hexagonal tantalum diboride was studied in LAK (remark: without LO-TO splitting), where its ω_max(Γ) equals 797 cm⁻¹.